First-principles data

TlInUCl6 in P-31c by hybrid DFT (HSE06) -> computed bandgap energy 2.69 eV
LaRhCu2 in Pmmn by DFT (r2SCAN) -> optical absorption per unit volume of a small spherical particle in water between 400 and 700 nm 15 μm²/μm³, optical absorption per unit volume of a small spherical particle in water between 700 and 1350 nm 6.1 μm²/μm³
Ba2ZnBi5 in I4mm by r²SCAN+rVV10 -> formation energy per atom -0.50 eV per atom
Mg8IrPd2 in Immm by DFT (r2SCAN) -> DOS at the Fermi level (SOC included) 0.35 per eV per atom